[HSE06 ΔSCF on r2SCAN geometries] β-Si3N4 in P63/m, B on Si's site, charge -1, atom: Si with 4 N at 1.72 to 1.76 Å, 2.8 Å from the defect (remark: such values missed their lab check; the frozen core may make Si's shifts 10 to 20% too large): core-level Si 2p binding-energy shift (relative to the perfect crystal) = -0.68 eV
[PBEsol + Boltzmann transport with a constant mean free path] SrNi2Ge2 in I4/mmm, r2SCAN structure (remark: not checked against measurements): transverse orbital magnetoresistance Δρ/ρ (averaged over three axes, with field times mean free path at 100 T nm) = 1.4 %, transverse orbital magnetoresistance Δρ/ρ (averaged over three axes, with field times mean free path at 1000 T nm) = 34 %, longitudinal orbital magnetoresistance Δρ/ρ (averaged over three axes, with field times mean free path at 100 T nm) = 0.83 %, longitudinal orbital magnetoresistance Δρ/ρ (averaged over three axes, with field times mean free path at 1000 T nm) = 15 %